DFT results

| Formula | Space group | Case | Functional | Remark | Result |
|---|---|---|---|---|---|
| Li2MgBr4 | Cmmm | I substituting for Br (5-fold site), 3.12% I | DFT-LDA | - | computed widest gap near the Fermi level 4.451 eV; computed gap between filled and empty levels 4.451 eV |
| Mg₄CuZn | I422 | - | mBEEF | doubtful: it includes the strain energy of another functional's geometry | formation energy -0.13 eV/atom |
| Mg₃Ru₂Ga₃ | P6̄2m | neutral vacant Ru site, simulation box of 24 atoms | BLYP | - | density of states within about 0.4 eV of the Fermi level 0.448 states/eV per atom |
| Pt₇SnSb₂ | I4/mmm | (100) slab, 7.9 Å thick film | r2SCAN meta-GGA | - | mean distance to the nearest neighbour 2.640 Å; distance between the film's outermost nuclei 6.881 Å; shortest distance between two atoms 2.575 Å |